When Ti2TaMo3 (Cmmm) is calculated with DFT-r2SCAN, the near-Fermi-level density of states (DOS, window half-width ≈ 0.2 eV) is 1.457 states/eV per atom.

We ran r2SCAN+SOC on tetragonal W5Ti3 intermetallic (P-4m2, No. 115) (remark: doubtful) and found that its near-Fermi-level density of states (DOS, window half-width ≈ 0.2 eV) is 1.008 states/eV per atom.

We ran DFT-r2SCAN on cubic CdZrIrNi intermetallic (F-43m, No. 216) and found that its near-Fermi-level density of states (DOS, window half-width ≈ 0.2 eV) is 0.612 states/eV per atom and its average Fermi velocity is 4.590 10⁵ m/s.

When hexagonal barium palladium antimonide BaPdSb (P-6m2, No. 187) (lattice fixed to that of BaPdAs) is calculated with AM05, the near-Fermi-level density of states (DOS, window half-width ≈ 0.2 eV) is 0.594 states/eV per atom and the average Fermi velocity is 4.787 10⁵ m/s.

When AuIn5 (P4/mmm) is calculated with DFT (LDA), the near-Fermi-level density of states (DOS, window half-width ≈ 0.2 eV) is 0.413 states/eV per atom.

We ran DFT-r2SCAN on tetragonal RuPt2Ag intermetallic (P4/mmm, No. 123) and found that its near-Fermi-level density of states (DOS, window half-width ≈ 0.2 eV) is 0.988 states/eV per atom, its average Fermi velocity is 3.736 10⁵ m/s, its Drude ħω_p (rms average over x, y and z) is 6.141 eV, its ħω_p,ab is 6.654 eV, its intraband plasma frequency ωp (E ∥ c) is 4.957 eV and its (ρλ)_avg over directions is 6.766 10⁻¹⁶ Ω m².

When trigonal MgAu2ZnGa intermetallic (P3m1, No. 156) is calculated with r2SCAN+SOC, the near-Fermi-level density of states (DOS, window half-width ≈ 0.2 eV) is 0.227 states/eV per atom.

We ran revTPSS on trigonal manganese germanide Mn5Ge (P-3m1, No. 164) and found that its near-Fermi-level density of states (DOS, window half-width ≈ 0.2 eV) is 0.935 states/eV per atom, its spin polarization near EF is -32.78 % and its largest single-site spin moment (m_max) is 3.406 μB.

We ran OFR2 on trigonal zirconium tungsten molybdenum carbide ZrW2Mo2C5 (P3m1, No. 156) and found that its near-Fermi-level density of states (DOS, window half-width ≈ 0.2 eV) is 0.383 states/eV per atom.

We ran optB88-vdW on orthorhombic GaInNAs (Pmn21, No. 31) (biaxial ε∥ = -2%, (001) plane) and found that its near-Fermi-level density of states (DOS, window half-width ≈ 0.2 eV) is 0.036 states/eV per atom, its strain-induced change in total energy is 5.846 meV/atom and its average of the two in-plane principal stresses (tension taken as positive) is -2.392 GPa.

We ran DFT-PBEsol on trigonal ScHf3O2S2 (P3m1, No. 156) (lattice fixed to that of ScHf3C2S2) and found that its near-Fermi-level density of states (DOS, window half-width ≈ 0.2 eV) is 0.712 states/eV per atom.

We ran DFT-PBEsol on NaLiBe2Sb2 (P-3m1) (on the lattice of NaLiBe2As2) and found that its near-Fermi-level density of states (DOS, window half-width ≈ 0.2 eV) is 0.151 states/eV per atom.

When tetragonal MgCuZn2 intermetallic (I4/mmm, No. 139) is calculated with BEEF-vdW, the near-Fermi-level density of states (DOS, window half-width ≈ 0.2 eV) is 0.305 states/eV per atom and the average Fermi velocity is 9.898 10⁵ m/s.

We ran DFT-HSE06 on tetragonal GePdNi2Si2 (P4mm, No. 99) (lattice fixed to that of PtPdNi2Si2) and found that its near-Fermi-level density of states (DOS, window half-width ≈ 0.2 eV) is 0.302 states/eV per atom.

When ZrVNb2N4 (Pmm2) (on the lattice of ZrTaNb2N4) is calculated with DFT-r2SCAN, the near-Fermi-level density of states (DOS, window half-width ≈ 0.2 eV) is 0.468 states/eV per atom.

We ran DFT-HSE06 on rhombohedral barium lanthanum telluride BaLaTe2 (R-3m, No. 166) (biaxial ε∥ = -1%, (0001) plane) and found that its near-Fermi-level density of states (DOS, window half-width ≈ 0.2 eV) is 0.410 states/eV per atom, its average Fermi velocity is 6.228 10⁵ m/s, its strain-induced change in total energy is 1.259 meV/atom and its average of the two in-plane principal stresses (tension taken as positive) is -0.579 GPa.

We ran DFT-PBEsol on rhombohedral cobalt palladium germanide CoPdGe4 (R-3m, No. 166) (biaxial ε∥ = -2%, (0001) plane) and found that its near-Fermi-level density of states (DOS, window half-width ≈ 0.2 eV) is 0.359 states/eV per atom and its average of the two in-plane principal stresses (tension taken as positive) is -1.470 GPa.

When tetragonal MoPtZn intermetallic (P4mm, No. 99) is calculated with AM05, the near-Fermi-level density of states (DOS, window half-width ≈ 0.2 eV) is 0.587 states/eV per atom.

When rhombohedral Ta2PtCu3 intermetallic (R-3m, No. 166) is calculated with DFT-HSE06, the near-Fermi-level density of states (DOS, window half-width ≈ 0.2 eV) is 0.592 states/eV per atom.

We ran DFT-HSE06 on hexagonal ruthenium silicide Ru2Si (P-62m, No. 189) (lattice fixed to that of Pd2Si) and found that its near-Fermi-level density of states (DOS, window half-width ≈ 0.2 eV) is 0.467 states/eV per atom, its spin polarization near EF is -21.25 % and its largest single-site spin moment (m_max) is 0.972 μB.

We ran DFT-HSE06 on tetragonal ZrIr2Cu intermetallic (P4/mmm, No. 123) and found that its near-Fermi-level density of states (DOS, window half-width ≈ 0.2 eV) is 0.595 states/eV per atom, its average Fermi velocity is 4.285 10⁵ m/s, its VRH shear modulus G is 107.7 GPa, its Young's modulus (Voigt–Reuss–Hill average) is 280.1 GPa, its c11 is 344.2 GPa and its c12 is 165.6 GPa.

We ran r2SCAN+SOC on tetragonal europium zinc gallium silicide EuZn2GaSi (I4mm, No. 107) and found that its near-Fermi-level density of states (DOS, window half-width ≈ 0.2 eV) is 0.795 states/eV per atom, its largest single-site spin moment (m_max) is 6.426 μB and its magnitude of the largest atomic orbital magnetic moment is 0.334 μB.

When trigonal HfSeTe (P3m1, No. 156) (P = 3 GPa) is calculated with r2SCAN+D3(BJ)-ATM+SOC, the near-Fermi-level density of states (DOS, window half-width ≈ 0.2 eV) is 0.207 states/eV per atom.

When Z phase (TaCrN) ((100) biaxial strain, ε∥ = +1%, ε⊥ = 0) is calculated with DFT-HSE06, the near-Fermi-level density of states (DOS, window half-width ≈ 0.2 eV) is 0.274 states/eV per atom, the strain-induced change in total energy is 5.108 meV/atom and the average of the two in-plane principal stresses (tension taken as positive) is 7.253 GPa.